Calculated properties

Crystal, Symmetry, Case, Method, Remark, Result
wurtzite zinc monoxide, -, "manganese at the zinc position (Mn_{Zn}), using elemental reference phases for the atomic chemical potentials", rev-vdW-DF2 with HSE06 band edges, not checked against measurements, energy of defect formation with the Fermi level at the gap centre -0.30 eV; most stable charge state with the Fermi level at midgap 1 e
"(Lu, Nb) co-doped monoclinic Hf0.5Zr0.5O2 (P21/c) with 12.5% Lu and 12.5% Nb on the cation sites", -, "cell and ions relaxed to zero stress, single Hf12Zr12Lu4Nb4O64 SQS cell", PBEsol, -, "direction-averaged clamped-strain static permittivity 20.8; ε_min^S (static, smallest principal value) 16.7; intermediate principal low-frequency dielectric constant at constant strain, ionic plus electronic 21.7; largest principal static dielectric constant at fixed strain 24.0"
polar orthorhombic (Pca21) ZrO2 with Y on 3.12% of the cation sites and Nb on 3.12% of the cation sites, -, "stress-free, one quasi-random Zr30YNbO64 cell, single domain, axis 1 the long one and 3 along the polarization as counted from fluorite", PBEsol, not checked against measurements, "d33 -2.5 pm/V; d31 -2.8 pm/V; d32 -3.0 pm/V; d15 -3.3 pm/V; d24 10.0 pm/V; effective piezoelectric coefficient d33,f of a clamped film along c -4.44 pm/V"
RuAl (ruthenium monoaluminide), "Pm-3m, #221", "freestanding 0.75-nm-thick (100)-oriented thin film, 5 atomic planes, Al termination on each side, ordered H adsorption on the top surface at 5.6 atoms nm⁻², [011] transport at 300 K", RPBE on rescaled r2SCAN geometries, not checked against measurements, ballistic Landauer conductance per unit width at μ − E_F = -0.2 eV 7.64 G₀/nm; ballistic Landauer conductance per unit width at μ − E_F = -0.1 eV 5.94 G₀/nm; ballistic Landauer conductance per unit width at μ − E_F = +0.1 eV 4.66 G₀/nm; ballistic Landauer conductance per unit width at μ − E_F = +0.2 eV 4.50 G₀/nm
the gas-phase dissociative ionization e⁻ + InF3(py) → InF3⁺ + pyridine + 2 e⁻, -, py: pyridine, PBE0-D3(BJ)//ωB97X-D3(BJ), not checked against measurements, thermochemical threshold at 0 K 14.33 eV
Li-Al co-doped wurtzite ZnO with 4.17% Li and 4.17% Al on the cation sites, -, "zero stress, one Zn44Li2Al2O48 special quasirandom structure (SQS), single-domain", r2SCAN+rVV10, not checked against measurements, stiffness coefficient C11 205 GPa; stiffness coefficient C12 126 GPa; stiffness coefficient C13 111 GPa; stiffness coefficient C33 214 GPa; stiffness coefficient C44 37 GPa
"TiN(111), with a full layer of O in the places of the next N, and H on one O in three", -, "reaction O-H* + HfCpCl3 → O-Hf(C5H5)Cl2* + HCl (HfCpCl3 = trichloro(cyclopentadienyl)hafnium), 0.93 nm² cell, gas at 10 Pa", transition-state theory on r2SCAN+rVV10, this method missed its lab check on sticking probabilities; a lower path may exist; other bonds change too, "log10 of the net rate per site in s⁻¹ at 150 °C, for this reaction in the absence of competing ones -0.5; log10 of the net rate per site in s⁻¹ at 250 °C, for this reaction in the absence of competing ones -0.8; log10 of the net rate per site in s⁻¹ at 350 °C, for this reaction in the absence of competing ones -1.0; log10 of the net rate per site in s⁻¹ at 450 °C, for this reaction in the absence of competing ones -1.1"
W-site Pt in free-standing 2H-WSe2 single layer, -, -, dielectric-dependent range-separated hybrid r2SCAN, a charge is only barely stable; such values missed their lab check, (-/2-) defect level above the top of the valence band 2.52 eV; (-/2-) defect level below the bottom of the conduction band 0.06 eV; (-1/-2) transition level referenced to vacuum -3.25 eV
adsorbed CH2NH2 on Si–Ti-terminated C54-TiSi2(131) (lattice constants ordered a < b < c), -, -, rev-vdW-DF2, -, Bader charge on the adsorbate (net) -0.59 e; ΔΦ upon adsorption (1 adsorbate per 1.11 nm²) -0.69 eV; highest adsorbate normal-mode frequency (harmonic approximation) 3400 1/cm
OH-terminated amorphous Al2O3 (7.2 OH nm⁻²), -, "AsH3 adsorbed, 1.11 nm² supercell", transition-state theory on ωB97M-V//r2SCAN+rVV10, not checked against measurements; one patch of a glass that a learned potential made; the slab has a lower form, "Arrhenius activation energy E_a,des for desorption of the intact molecule, T = 250 °C 0.29 eV; lg(k_des/s⁻¹), molecular desorption, T = 150 °C 11.5; lg(k_des/s⁻¹), molecular desorption, T = 250 °C 12.2; lg(k_des/s⁻¹), molecular desorption, T = 350 °C 12.7; lg(k_des/s⁻¹), molecular desorption, T = 450 °C 12.9"
C on S's site in free-standing monolayer 1T-ZrS2, -, -, dielectric-dependent range-separated hybrid r2SCAN, one charge is never the lowest in HSE06 (negative U); a charge is only barely stable; such values missed their lab check, (2+/+) defect level above the top of the valence band 1.20 eV; (2+/+) defect level below the bottom of the conduction band 1.66 eV; (+2/+1) transition level referenced to vacuum -6.31 eV
bare Rh(111) slab, -, "C atom (in C2H5Zn; bonded to 2 H, C and Zn) of the adsorbed product of the step ZnEt2 → ZnEt* + Et*, adsorption density 1.01 nm⁻²", PBEsol ΔSCF on r2SCAN+rVV10 geometries, "its lab check passed, but had no case like this; the product may have lower forms", "C 1s core-level binding energy (CLBE, Fermi-level reference, aligned to one measured peak) 283.01 eV"
reaction Ta(N(CH3)2)5(g) + 4 [Al(CH3)2Cl]2(g) + 2 H2(g) → Al3Ta(s) + Al(CH3)3(g) + 4 Al(CH3)Cl2(g) + 5 CH3NCH2(g) + 9 CH4(g), -, -, RPBE//rev-vdW-DF2, "this method missed its lab check, putting depositions too far uphill", "ΔE_el for the reaction 2.07 eV; free energy of reaction, ΔG_r, at 200 °C and a partial pressure of 1 bar for each gas -6.59 eV; free energy of reaction, ΔG_r, at 300 °C and a partial pressure of 1 bar for each gas -8.29 eV; free energy of reaction, ΔG_r, at 400 °C and a partial pressure of 1 bar for each gas -9.97 eV"
gaseous Zr(NMe2)2, -, name: bis(dimethylamido)zirconium, ωB97X-D3(BJ), a ground state's spin is unsure, Zr Hirshfeld charge 0.27 e; Hirshfeld group charge per coordinated dimethylamide -0.13 e
perovskite CaTiO3 with 1 Ga for Ti and 1 interstitial H in 8 formula units, -, "lowest arrangement found, stress-free, space group P1, pseudocubic axes a ≤ b ≤ c", PBEsol on r2SCAN+rVV10 geometries, not checked against measurements, average Born effective charge of Ga along the a axis 4.16 e; mean Born effective charge Z*_bb of Ga 4.21 e; site-averaged BEC of Ga along c 3.69 e; average Born effective charge of O along the a axis -2.92 e; mean Born effective charge Z*_bb of O -2.93 e; site-averaged BEC of O along c -2.89 e
B-doped wurtzite AlN with B on 8.33% of cation sites, -, "(0001) film under -1% biaxial strain, one quasirandom Al44B4N48 supercell, lowest of the unconstrained polarization-reversal paths found, 48 f.u. reversed", r2SCAN, not checked against measurements, activation barrier for ferroelectric switching 85.2 meV per formula unit
interstitial H near the interface of SiO2 on Si0.75Ge0.25(110) strained to Si, -, "5.2 Å from interface 2 in a-SiO2, bonded to 1 O for q = +1 and to 1 Si for q = -1", HSE06, one site in one model; one charge is only metastable; this method missed its lab check; includes rebonding, configuration-coordinate difference ΔQ between the +1 and -1 charge states 10.6 amu^½ Å
electron-impact dissociative attachment of TiCl2Br gas forming TiCl2 and Br⁻, -, -, ωB97M-V//ωB97X-D3(BJ), not checked against measurements, thermochemical threshold at 0 K 0.40 eV
Si–O bond cleavage in Si(OSiH3)2F-OSiH3 (SiO2 cluster model) by two HF molecules in aqueous solution, -, "with 3 extra water molecules treated explicitly, 1 mol L⁻¹ preassembled etchant, via an associative pathway", LC-ωPBE-D3(BJ)/SMD//B3LYP-D4, this method missed its lab check; the change with temperature is unreliable, decadic logarithm of the Eyring–Polanyi rate per bond in s⁻¹ at 80 °C with the pre-formed etchant complex at 1 mol dm⁻³ 1.7
aqueous cleavage of the Hf-N bond of Hf(NH2)3-NHHf(NH2)3 (a cluster model of a nitrogen-rich nitride of Hf) by HCl, -, "pathway with the new ligand coordinating to the metal first, 3 additional explicit waters, preformed etchant complex at 1 mol/L", PBE0-D3(BJ)/SMD//B3LYP-D4, "this method missed its lab check; the change with temperature is unreliable; rough, as its top isn't a saddle; the metal has fewer neighbors than in many solids, so may react far more easily than its film; the metal may hold too few waters; ωB97M-V's barriers on metals are below measured ones; forms with a further bridge, which can be much lower, were left out", decadic logarithm of the Eyring–Polanyi rate per bond in s⁻¹ at 80 °C with the pre-formed etchant complex at 1 mol dm⁻³ 5.5
"clean (010)-oriented NiSi surface (Pnma convention, b shorter than a and c)", -, "surface Si atom (bonded to 4 Ni and Si, and to C of the adsorbate; 0.1 Å above the adsorbate-free surface's top heavy atom) beside intact adsorbed MgCp2, adsorption density 0.89 nm⁻²", r2SCAN ΔSCF on r2SCAN+rVV10 geometries, "its lab check passed, but had no case like this; the thin slab distorts; the surface is metastable, as it has a lower form; partly dissociated, with a bond stretched by over 18%; at best metastable, as a reacted form is lower", "Si 2p3/2 core-level binding energy (CLBE, Fermi-level reference, aligned to one measured peak) 99.59 eV; Si 2p3/2 relative binding energy (substrate line set to zero) 0.03 eV; ΔBE_initial(Si 2p3/2) vs. substrate peak 0.08 eV; Si 2p3/2 final-state shift vs. the substrate line -0.05 eV"
gaseous SnF4(AsH3)⁺, -, "doublet, in loosely held pieces, cation of: (arsine)tetrafluorotin", ωB97X-D3(BJ), -, ZPVE 0.867 eV
the reaction cyclo[C(CH2CH3)(SiH)CHCHCHCH]* → cyclo[C(CH2CH3)(Si)CHCHCHCH]* + H* on Si-terminated CoSi2(111), -, -, harmonic transition-state theory on optB88-vdW//rev-vdW-DF2, the same calculation in rev-vdW-DF2 missed its lab check on barriers, "200 °C forward rate constant, log10(k/s⁻¹) 2.1; 300 °C forward rate constant, log10(k/s⁻¹) 4.0; 400 °C forward rate constant, log10(k/s⁻¹) 5.3; lg(k_rev/s⁻¹) at 300 °C, site-normalised, unit coverages 3.5"
wet-etch reaction in which aqueous F⁻ breaks the Si-Si bond of silicon modeled as a Si(OH)3-SiH3 cluster, -, "4 extra explicit H2O, [etchant] = 1 M, associative pathway", ωB97M-V/SMD//B3LYP-D4, this method missed its lab check, "free energy of the pre-reaction complex with respect to the isolated reactants at 25 °C 9.3 kJ/mol; relative Gibbs energy of TS1 (Si-F formation, 25 °C, separated reactants taken as zero) 38.5 kJ/mol; G_rel of the 1st intermediate (adduct, T = 25 °C, referenced to separated reactants) 21.2 kJ/mol; relative Gibbs energy of TS2 (Si-Si cleavage, 25 °C, separated reactants = 0) 41.1 kJ/mol; ΔG(separated reactants → Int2) at 25 °C, with the bond cleaved and a new substituent on the central atom 14.6 kJ/mol; relative Gibbs energy of the third transition state (hydrogen transfer, 25 °C, separated reactants = 0) 16.1 kJ/mol"